At the r²SCAN on r²SCAN+rVV10 geometries level, an O atom (in Cl3H2HfO3Ti; bonded to H and Hf; accepting an H bond from O) of the adsorbed product of the step Hf-O-H* + TiCl4 → Hf-O-TiCl3* + HCl (earlier: HfCl4 binds at O-H and loses Cl as HCl, then H2O replaces the grafted group's Cl with OH, releasing HCl (three times)) on hydroxylated α-cristobalite SiO₂(101) (single silanols, 4.9 OH/nm²) (coverage 0.61 per nm²) (remark: the product may have lower forms) shows a net Bader charge of the oxygen atom in the ground state of -1.28 e, a Bader charge of O with the core hole (hole charge included) of -0.85 e and a Bader electrons gained by the adsorbate upon core-hole creation (overestimates the charge transfer) of 0.16.